Q: What does r²SCAN+rVV10 with HSE06 band edges give for a hexagonal Mo₂GaC(0001)/cubic SiGe(110) Schottky contact (remark: this method failed a lab check: a barrier's change between two metals on one substrate)?
A: The n-type SBH is 0.580 eV and the p-type SBH is 0.428 eV.

Q: What does r²SCAN+rVV10 with HSE06 band edges give for TiO₂(101) (P4₂/mnm) on a trigonal SrSb₂O₆(112̄0) substrate?
A: The valence-band edge of TiO₂ above that of SrSb₂O₆ is 2.03 eV and the conduction-band edge of TiO₂ above that of SrSb₂O₆ is 0.554 eV.